With PBEsol, we obtain for Cl4 Cs1 Ge1 Rb1 (#107) (uniaxial strain ∥ [110]: -1%) a lowest optical-branch frequency at the BZ center (negative for an imaginary mode) of 34.53 cm⁻¹.
With PBEsol+D4, we obtain for CsRbNa2S2 (cesium rubidium sodium sulfide) (#99) a formation energy per atom of -1.1 eV per atom.
With HSE06, we obtain for Cu2 Ge1 Mg1 Se3 Te1 (#8) (at the lattice parameters of MgCu2SiSe3Te) a computed energy band gap of 1.2 eV.
With PBEsol, we obtain for Al1 Cd1 In1 Se3 Te1 (#1) (uniaxial strain ∥ [100]: +2.4%) a lowest optical-branch frequency at the BZ center (negative for an imaginary mode) of 53.66 cm⁻¹.
Calculations on Ti6N (titanium nitride) (#162) with LDA (remark: doubtful: it includes the strain energy of another functional's geometry) yield a formation energy per atom of -0.6 eV per atom.
Calculations on HfTaPt10 intermetallic (#12) with HSEsol yield a DOS near EF (about ±0.4 eV) of 0.551 states/eV per atom.
Calculations on Ba3Zn2O5 (barium zinc oxide) (#71) with PBEsol yield a GH of 38.60 GPa, a polycrystalline Young's modulus (Hill) of 101.5 GPa, a VRH Poisson's ratio of 0.314, an aggregate compressional wave velocity VP of 4.761 km s⁻¹ and a polycrystalline shear wave velocity of 2.477 km s⁻¹.
With r²SCAN, we obtain for Mn4Fe intermetallic (#87) (pressure: 6 GPa) (remark: doubtful: it relaxed to a cell whose proportions differ from the given one's by over 8%) a DOS near EF (about ±0.2 eV) of 0.946 states/eV per atom, a DOS spin polarization near EF of 53.91 % and a maximum atom-resolved spin moment of 2.349 μ_B.
Calculations on TiNiB4 (titanium nickel boride) (#65) with PET-OMat-S (machine-learned potential) yield a GH of 121.3 GPa, a polycrystalline Young's modulus (Hill) of 308.7 GPa, a VRH Poisson's ratio of 0.273, an aggregate compressional wave velocity VP of 8.803 km s⁻¹, a polycrystalline shear wave velocity of 4.921 km s⁻¹ and an elastic Debye temperature θD of 806.3 K.
Calculations on K2PtF4Cl2 (I4/mmm) with PET-MAD-S 1.6 (machine-learned potential) (remark: without LO-TO splitting) yield an ω_max(Γ) of 567 cm⁻¹.
With HSE03, we obtain for C1 Hf1 N3 Ti3 (#221) a DOS near EF (about ±0.2 eV) of 0.317 states/eV per atom, a GH of 197.7 GPa, a polycrystalline Young's modulus (Hill) of 484.0 GPa, an elastic stiffness constant C11 of 580.9 GPa, an elastic stiffness constant C12 of 147.5 GPa and an elastic stiffness constant C44 of 186.0 GPa.
With r²SCAN, we obtain for Al3 Bi2 P1 (#156) a V/N of 28 Å3/atom.
With HISS, we obtain for Ni2C (nickel carbide) (#58) a computed energy band gap of 0.0 eV.
With HSE06, we obtain for TiTaB2 (Amm2) a DOS near EF (about ±0.2 eV) of 0.297 states/eV per atom, an average Fermi velocity of 6.040 10⁵ m/s, a GH of 221.6 GPa, a polycrystalline Young's modulus (Hill) of 521.2 GPa, a VRH Poisson's ratio of 0.176 and an aggregate compressional wave velocity VP of 7.646 km s⁻¹.
Calculations on As1 Ba1 Fe1 O6 (#149) with PBEsol (remark: not the ground state) yield a V/N of 13 Å3/atom.
Calculations on In2CH2 (#164) with PBEsol (remark: doubtful) yield a reciprocal of the direction-averaged inverse hole effective mass of 0.257 m0.
Calculations on CdSbO2I (P21/m) with r²SCAN yield a V/N of 21 Å3/atom.
With r²SCAN, we obtain for Hf2TaVC4 (I4/mmm) (on the lattice of Hf2TaNbC4) an average nearest-neighbour interatomic distance of 2.264 Å and an average V-site bond length (6 nearest neighbors) of 2.281 Å.
With PBE0, we obtain for As4 Ga3 In3 P2 (#156) a computed energy band gap of 1.3 eV.
Calculations on Zr2PdAl3 intermetallic (#166) with HSE06 yield an elastic stiffness constant C33 of 263.0 GPa, an elastic stiffness constant C44 of 76.29 GPa, a VRH Poisson's ratio of 0.240, an aggregate compressional wave velocity VP of 6.457 km s⁻¹, a polycrystalline shear wave velocity of 3.775 km s⁻¹ and an elastic Debye temperature θD of 481.9 K.
Calculations on Na2Ni3Se4 (sodium nickel selenide) (#69) with MACE-MPA-0 (machine-learned potential) yield a highest zone-center phonon frequency of the computed cell of 290.5 cm⁻¹.
Calculations on Sn3S2Se2Te2 (P3m1) with rVV10 yield a V/N of 28 Å3/atom.
With r²SCAN, we obtain for As1 Ir1 Te1 (#198) a density ρ of 10.98 g cm⁻³, an average nearest-neighbour interatomic distance of 2.551 Å, a cell length a of 6.204 Å and an average As-site bond length (4 nearest neighbors) of 2.543 Å. In experiments on As1 Ir1 Te1 (pyrite type, Pa-3), the density is 11.19 g/cm³ (298 K, X-ray density).
Calculations on Hg3CdS4 (mercury cadmium sulfide) (#215) with HISS yield a computed smallest valence-to-conduction band gap at the same k-point of 1.199 eV.
Calculations on Br2 Cl4 Cs2 Se1 (#139) with r²SCAN yield a V/N of 33 Å3/atom.
Calculations on LiSc2TaO6 (R3) (+2.25% biaxial strain in the (0001) plane, other dimensions held) with AM05 yield a computed smallest valence-to-conduction band gap at the same k-point of 4.295 eV.
With r²SCAN, we obtain for Zr6Cr3Ir2Pt intermetallic (#65) a V/N of 18 Å3/atom.
With PBEsol, we obtain for BeMgGeTe4 (I-4) a V/N of 29 Å3/atom.
Calculations on ScZn3InO6 (R3m) with SCAN+rVV10 yield a computed energy band gap of 1.7 eV.
With MACE-MPA-0 (machine-learned potential), we obtain for Na2CdI4 (sodium cadmium iodide) (#65) a formation energy per atom of -1.1 eV per atom.
Calculations on MnNi5 intermetallic (#65) with r²SCAN yield a lowest optical-branch frequency at the BZ center (negative for an imaginary mode) of 189.0 cm⁻¹.
With PBEsol, we obtain for Ba2 H1 Sb1 (#129) an elastic stiffness constant C13 of 13.84 GPa, an elastic stiffness constant C33 of 82.20 GPa, an elastic stiffness constant C44 of 15.64 GPa, a VRH Poisson's ratio of 0.234, an aggregate compressional wave velocity VP of 3.401 km s⁻¹ and a polycrystalline shear wave velocity of 2.003 km s⁻¹.